{"formula": "NH₂NH on Ru(0001) with 2.0 TMM nm⁻² preadsorbed", "case": "1.02 nm² cell, tmm: trimethylenemethane", "xc": "rev-vdW-DF2", "remark": "this method missed its lab check on clean surfaces", "E_form using NH₃ gas and H₂ gas as references [eV]": 0.28, "shift in adsorption energy vs. the clean surface (positive if weaker) [eV]": 0.24}
{"formula": "Rh(cyclo[CCH₂CH₂CHCHCH₂CH₂CH]) on the Rh(100) surface", "xc": "RPBE//rev-vdW-DF2", "remark": "the same calculation in rev-vdW-DF2 missed its lab check", "formation energy with Rh(s), CH₄(g) and H₂(g) as reference states [eV]": 9.39}
{"formula": "adsorbed Ir(cyclo[CCH₂CH₂CHCHCH₂CH₂CH])Cp on the Ir(100) slab", "xc": "rev-vdW-DF2", "remark": "this method missed its lab check; an adsorbate's ring lies on the surface, and has nearly left its metal", "formation energy with Ir(s), CH₄(g) and H₂(g) as reference states [eV]": 9.85}
{"formula": "SiH/Si-terminated Mo₃Si(110) with an Cl precoverage of 4.4 nm⁻²", "case": "1.35 nm² of surface per periodic cell", "xc": "rev-vdW-DF2", "remark": "this method missed its lab check on clean surfaces", "E_form using SiH₄ gas and H₂ gas as references [eV]": -0.86}
{"formula": "Ni(tmeda)(C2H4)Cl adsorbed on Al-terminated NiAl(100)", "case": "tmeda: tetramethylethylenediamine", "xc": "rev-vdW-DF2", "remark": "this method missed its lab check; a bond is so stretched that an adsorbate may be little more than its pieces; some starts fell apart, so it may be short-lived", "ΔE_form, energy zero set by solid Ni and CH₄, NH₃, HCl and H₂ gases [eV]": 4.10}
{"formula": "Al(iPr-amd)Cl adsorbed on Al/Cu-terminated η2-CuAl(001) (axes b < c < a)", "case": "iPr-amd: N,N'-diisopropylacetamidinate", "xc": "r2SCAN+rVV10//rev-vdW-DF2", "remark": "the same calculation in rev-vdW-DF2 missed its lab check", "ΔE_form, energy zero set by solid Al and CH₄, NH₃, HCl and H₂ gases [eV]": 3.33}
{"formula": "RhCl* on Al/Rh-terminated RhAl(110) precovered with 5.9 AlCl/nm²", "case": "1.01 nm² of surface per periodic cell", "xc": "r2SCAN+rVV10//rev-vdW-DF2", "remark": "the same calculation in rev-vdW-DF2 missed its lab check on clean surfaces; an adsorbed state may be short-lived", "formation energy with Rh(s), HCl(g) and H₂(g) as reference states [eV]": -1.95, "shift in adsorption energy vs. the clean surface (positive if weaker) [eV]": -1.71}
{"formula": "interstitial H near the interface of amorphous La2O3 on amorphous SiO2", "case": "2.8 Å into the amorphous La2O3 from interface 1, bonded to 1 La + 1 O at charge +1, bonded to 4 La at charge -1, Fermi level at the VBM of amorphous La2O3, against H2 molecules", "xc": "HISS", "remark": "one site in one model; the H stays a proton, with its electrons on the stack's own atoms; not checked against measurements", "formation energy, charge state 0 [eV]": 0.94}
{"formula": "O interstitial (O_i) near the interface, o-Hf₀.₅Zr₀.₅O₂(100) on a-Al₂O₃", "case": "4.4 Å into the amorphous Al2O3 from interface 1, bonded to 3 Al at charge 0, bonded to 3 Al at charge -2, Fermi level at the VBM of orthorhombic Hf0.5Zr0.5O2, against O2 molecules", "xc": "HISS", "remark": "one site in one model; the defect moves or rebonds away from this site; not checked against measurements", "formation energy, charge state 0 [eV]": 0.57}
{"formula": "near-interface V_S, amorphous SiO₂ on 1L MoS₂", "case": "1.5 Å into the monolayer MoS2 from interface 1, at a site bonded to 3 Mo, Fermi level at the VBM of monolayer MoS2, against orthorhombic S8", "xc": "HISS", "remark": "one site in one model; a nearby site is lower; a lower state of another sort isn't counted; includes a wider rearrangement of the stack; not converged with the cell's size; not checked against measurements", "formation energy, charge state -2 [eV]": 6.43}
{"formula": "NH2NH adsorbed on Mo(321) precovered with 6.3 Br per nm²", "case": "1.11 nm² cell", "xc": "optB88-vdW//rev-vdW-DF2", "remark": "the same calculation in rev-vdW-DF2 missed its lab check on clean surfaces", "E_form using NH₃ gas and H₂ gas as references [eV]": 0.16, "shift in adsorption energy vs. the clean surface (positive if weaker) [eV]": 0.52}
{"formula": "Al(CH3)2 adsorbed on Al-terminated RuAl(100) precovered with 1.9 dmbd per nm²", "case": "1.61 nm² cell, dmbd: 2,3-dimethylbutadiene", "xc": "RPBE//rev-vdW-DF2", "remark": "the same calculation in rev-vdW-DF2 missed its lab check on clean surfaces; the program warned about an electronic state", "formation energy with Al(s), CH₄(g) and H₂(g) as reference states [eV]": 1.74}
{"formula": "SiH₃ adsorbed on a PtSi(011) slab (axes b < a < c), Si-terminated and precovered with 15.8 Si per nm²", "case": "1.58 nm² of surface per periodic cell", "xc": "RPBE//rev-vdW-DF2", "remark": "the same calculation in rev-vdW-DF2 missed its lab check on clean surfaces; the surface itself rearranges; the layer rearranges into a lower form than its reference; the search may have missed a lower arrangement of the layer", "E_form using SiH₄ gas and H₂ gas as references [eV]": -0.48, "shift in adsorption energy vs. the clean surface (positive if weaker) [eV]": 0.11}
{"formula": "Ru₂Al₃", "sg": "I4/mmm, #139", "case": "neutral aluminum vacancy defect (v_{Al})", "xc": "PBEsol on r2SCAN geometries", "remark": "not checked against measurements", "formation energy relative to bulk Al [eV]": 3.15}
{"formula": "W vacancy near the interface of a-HfO₂ on single-layer WSe₂", "case": "3.2 Å into the monolayer WSe2 from interface 1, at a site bonded to 6 Se, Fermi level at the VBM of monolayer WSe2, against bcc W", "xc": "r2SCAN+rVV10", "remark": "one site in one model; the carrier is trapped on other atoms nearby; not converged with the cell's size; a broken-symmetry spin state; not checked against measurements", "formation energy, charge state -4 [eV]": 7.73}
{"formula": "polar-face SiO₂/4H-SiC structure with one Si atom near the interface replaced by Ti", "case": "1.3 Å into the 4H-SiC from interface 2, the C face, (000-1), of 4H-SiC against SiO2, at a site bonded to 4 C, Fermi level at the VBM of 4H-SiC, against hcp Ti and Si", "xc": "r2SCAN", "remark": "one site in one model; not checked against measurements", "formation energy, charge state +1 [eV]": 1.25, "formation energy, charge state 0 [eV]": 1.14, "formation energy, charge state -1 [eV]": 3.88}
{"formula": "an O vacancy near the interface of amorphous HfO2 on amorphous Al2O3", "case": "3.0 Å into the amorphous HfO2 from interface 1, at a site bonded to 3 Hf, Fermi level at the VBM of amorphous HfO2, against O2 molecules", "xc": "HSE06", "remark": "one site in one model; not checked against measurements", "formation energy, charge state +1 [eV]": 2.23, "formation energy, charge state 0 [eV]": 6.13}
{"formula": "interstitial H near the interface of HfSiO4 on Si(001)", "case": "6.8 Å into the amorphous HfSiO4 from interface 1, the upper (001) face of Si against HfSiO4, bonded to 1 O at charge +1, bonded to 1 Hf at charge -1, Fermi level at the VBM of Si, against H2 molecules", "xc": "r2SCAN", "remark": "one site in one model; not checked against measurements", "formation energy, charge state +1 [eV]": 0.03, "formation energy, charge state -1 [eV]": 1.24}
{"formula": "near-interface V_O, SiO₂ on the polar faces of Al₀.₂₅Ga₀.₇₅N", "case": "a-SiO₂/Al₀.₂₅Ga₀.₇₅N(0001̄) N-face, interface 2, 5.8 Å into the a-SiO₂, site bonded to 2 Si, EF = E_VBM(Al₀.₂₅Ga₀.₇₅N), O₂ molecule reference", "xc": "HISS", "remark": "one site in one model; a nearby site is lower; a lower state of another sort isn't counted; not converged with the cell's size; not checked against measurements", "formation energy, charge state +2 [eV]": 2.21}
{"formula": "CH₃C(CH)CH₃ adsorbate on D0₂₃-type ZrAl₃(110), Al termination", "xc": "r2SCAN+rVV10//rev-vdW-DF2", "remark": "the same calculation in rev-vdW-DF2 missed its lab check", "E_form using CH₄ gas and H₂ gas as references [eV]": 3.11}
{"formula": "W vacancy near the interface of a-Al₂O₃ on single-layer WSe₂", "case": "3.2 Å into the monolayer WSe2 from interface 2, at a site bonded to 6 Se, Fermi level at the VBM of monolayer WSe2, against bcc W", "xc": "HSE06+D3(BJ)", "remark": "one site in one model; includes a wider rearrangement of the stack; the carrier is trapped on other atoms nearby; not converged with the cell's size; a hybrid's energy for a metal is a doubtful reference; not checked against measurements", "formation energy, charge state -4 [eV]": 10.53}
{"formula": "SiHI₂ on Si-terminated tetragonal WSi₂(112) at an initial Si adatom coverage of 14.5 × 10¹⁴ cm⁻²", "case": "1.24 nm² of surface per periodic cell", "xc": "r2SCAN+rVV10//rev-vdW-DF2", "remark": "the same calculation in rev-vdW-DF2 missed its lab check on clean surfaces; an adsorbed state may be short-lived; the search may have missed a lower arrangement of the layer", "ΔEf (vs. HI(g), SiH₄(g), H₂(g)) [eV]": -2.86, "shift in adsorption energy vs. the clean surface (positive if weaker) [eV]": -0.02}
{"formula": "Ni(iPr-dad) adsorbed on Al-terminated Ni2Al3(10-11)", "case": "iPr-dad: 1,4-diisopropyl-1,4-diazabutadiene", "xc": "r2SCAN+rVV10//rev-vdW-DF2", "remark": "the same calculation in rev-vdW-DF2 missed its lab check", "formation energy referenced to solid Ni and gas-phase CH₄, NH₃ and H₂ [eV]": 5.59}
{"formula": "substitutional Sn on an Zn site near the amorphous Al₂O₃/amorphous InGaZn₄O₇ interface", "case": "2.7 Å into the amorphous InGaZn4O7 from interface 2, at a site bonded to 4 O, Fermi level at the VBM of amorphous InGaZn4O7, against grey Sn and hcp Zn", "xc": "HSE06", "remark": "one site in one model; a hybrid's energy for a metal is a doubtful reference; not checked against measurements", "formation energy, charge state +2 [eV]": -3.29, "formation energy, charge state +1 [eV]": -0.16}